| formula | case | functional | remark | lowest segregation energy, referenced to a substitutional site in bulk Ir (negative values favour segregation) [eV] |
|---|---|---|---|---|
| Nb solute at the Σ5(210)[001] STGB in fcc Ir | one impurity atom per 0.83 nm² | PBEsol | the same calculation in r2SCAN missed its lab check | -0.27 |